First-principles data

## gas-phase reaction SiO → O + Si
a collision-limit estimate on r2SCAN-D4//PBE0-D3(BJ) with Lindemann falloff results
remark: not checked against measurements
log10 of an upper bound on the rate constant in s⁻¹ (300 °C, in 100 Pa of N2): -63.7